the study of adsorption in HSE06+D4 (starting from r2SCAN's structures) run on Ti₃Al₂₅ (0001) [R-3m] finished: E_ads(H) from HSE06+D4 = 0.21 eV, E_ads(N) from HSE06+D4 = -1.39 eV, ΔE_H* − ΔE_N* at the HSE06-D4 level = 1.60 eV
derived from HSE06, and from the study of a defect (r2SCAN, against HSE06's band edges) run on ZnAlAsS [R3m], point defect Be_Al finished: depth of the dopant acceptor level from the nearest band edge = 0.14 eV